First-principles data

[r2SCAN] V2Ti2NiN3 (#143): largest atomic magnetic moment = 1.02 μB, net magnetization = 0.04 T, modulus of the electron spin polarization P(EF) = 5 %
[r2SCAN] HfMo3O6 (R-3): largest atomic magnetic moment = 0.61 μB, net magnetization = 0.00 T, energy change from FM to the most stable non-FM ordering = -46.4 meV per magnetic atom
[HSE06+D3] ScNbF7 (Imma) (remark: the magnetic order is undecided): largest atomic magnetic moment = 0.44 μB, net magnetization = 0.00 T, energy change from FM to the most stable non-FM ordering = 0.0 meV per magnetic atom
[r2SCAN+U] CoPdZrO6 (P-1): largest atomic magnetic moment = 0.89 μB, net magnetization = 0.00 T, energy change from FM to the most stable non-FM ordering = -3 meV per magnetic atom
[r2SCAN+U] Hf2TiO5 (Pnma): largest atomic magnetic moment = 0.98 μB, net magnetization = 0.00 T, energy change from FM to the most stable non-FM ordering = -87 meV per magnetic atom
[HSE06] pyrochlore Os2Ca2O7: largest atomic magnetic moment = 1.29 μB, net magnetization = 0.00 T, energy change from FM to the most stable non-FM ordering = -188 meV per magnetic atom
[r2SCAN+rVV10] CoGaSb2 (Pm): largest atomic magnetic moment = 1.32 μB, net magnetization = 0.06 T, modulus of the electron spin polarization P(EF) = 2 %
[r2SCAN+U] BiFe2SbO6 (Cmc21): largest atomic magnetic moment = 3.79 μB, net magnetization = 0.00 T, energy change from FM to the most stable non-FM ordering = -164.9 meV per magnetic atom
[r2SCAN] Hf3V8Mn (P-4m2): largest atomic magnetic moment = 3.77 μB, net magnetization = 0.21 T, modulus of the electron spin polarization P(EF) = 42 %, energy change from FM to the most stable non-FM ordering = 6 meV per magnetic atom
[r2SCAN+U] VFeSiO5 (#15): largest atomic magnetic moment = 3.99 μB, net magnetization = 0.39 T, energy change from FM to the most stable non-FM ordering = -134 meV per magnetic atom
[r2SCAN] Ti8CaNa7Te16 (#164) (remark: the magnetic order is undecided): largest atomic magnetic moment = 1.06 μB, net magnetization = 0.12 T, modulus of the electron spin polarization P(EF) = 100 %, energy change from FM to the most stable non-FM ordering = 2 meV per magnetic atom
[r2SCAN] Pd2Ti4La (#59): largest atomic magnetic moment = 0.76 μB, net magnetization = 0.00 T, modulus of the electron spin polarization P(EF) = 0.00 %
[r2SCAN+rVV10] CoGaSn2Sb3 (Cm): largest atomic magnetic moment = 0.99 μB, net magnetization = 0.00 T, modulus of the electron spin polarization P(EF) = 0.00 %, energy change from FM to the most stable non-FM ordering = -14 meV per magnetic atom
[r2SCAN] Mn3Ir4 (R3): largest atomic magnetic moment = 3.66 μB, net magnetization = 0.00 T, modulus of the electron spin polarization P(EF) = 0.00 %, energy change from FM to the most stable non-FM ordering = -211 meV per magnetic atom
[r2SCAN] Sc3Ge2 (#140) (remark: the magnetic order is undecided): largest atomic magnetic moment = 0.34 μB, net magnetization = 0.11 T, modulus of the electron spin polarization P(EF) = 60 %, energy change from FM to the most stable non-FM ordering = 4 meV per magnetic atom
[r2SCAN+U+rVV10] Fe2O3 (#12): largest atomic magnetic moment = 3.90 μB, net magnetization = 0.00 T, energy change from FM to the most stable non-FM ordering = -261 meV per magnetic atom [expt.: Fe2O3 (hematite, R-3c): ordered moment = 4.9 μB (for Fe, bulk); Fe2O3 (maghemite): saturation magnetisation = 0.478 T (300 K)]